First-principles data

When K$_{4}$AgNp$_{3}$O$_{12}$ (space group Im$\bar{3}$m) is calculated with r²SCAN, the distance between the nearest neptunium and oxygen atoms is 1.87 Å, the distance between the nearest silver and oxygen atoms is 2.41 Å and the distance between the nearest potassium and oxygen atoms is 3.03 Å. When PdAg$_{6}$Au (space group P$\bar{6}$m2) is calculated with r²SCAN, the Ag–Ag nearest-neighbor distance is 2.85 Å, the distance between the nearest silver and gold atoms is 2.88 Å and the distance between the nearest palladium and silver atoms is 2.88 Å.